At the PBEsol level, calcium replacing indium (Ca_In) in wolframite-type indium vanadate (P2/c, #13) (1/4 substitution) shows a ΔE_sub of -1.64 eV.